## tetragonal RhSi3Th (I4mm)
r²SCAN results
magnetic moment: 0.0 μB/atom

## monoclinic ITe (C2/m)
r2SCAN+D4 results
field gradient Vzz at I: 116.34 10²¹ V/m²
asymmetry η of the gradient at I: 0.10
frequency of ¹²⁷I's highest NQR line: 579.5 MHz